DFT results

Calculations on CeCs₃Sb₂Te₆ [C2/m, monoclinic] with r2SCAN+rVV10 yield a Sb–Te nearest-neighbor distance of 3.10 Å, a Ce–Te nearest-neighbor distance of 3.20 Å and a Cs–Te nearest-neighbor distance of 3.75 Å.
Calculations on Al₉Cu₂Sr [I4₁/amd, tetragonal] with r2SCAN yield a free-carrier plasma energy without interband screening of 4.48 eV, a lowest principal unscreened plasma frequency of 3.78 eV, a lowest plasmon energy of 14.62 eV, a LSPR quality factor −ε′/ε″ (λ = 633 nm) of 1.0, a solar-weighted absorptance of an optically thick sample of 21 % and a T_vis of a 10 nm film of 14 %.